r²SCAN gives an As dangling bond (backed by one Al, one Ga and one In) with S in place of the As near the interface of Al2O3 on As-terminated In0.5Ga0.5As(001) (0.8 Å into the In0.5Ga0.5As from interface 2, the lower As-terminated (001) face of In0.5Ga0.5As against Al2O3) (remark: one site in one model; the defect moves or rebonds away from this site; not checked against measurements) a passivation reaction energy (negative if exothermic) exchanging atoms with orthorhombic S8 and grey As (Fermi level at mid-gap of In0.5Ga0.5As) of -1.11 eV.